{"formula": "C16H10O4S10", "sg": "P-1", "case": "at 2 gigapascals", "xc": "r2SCAN+D3(BJ)", "remark": "without LO-TO splitting", "top zone-centre optical mode [cm⁻¹]": 3202}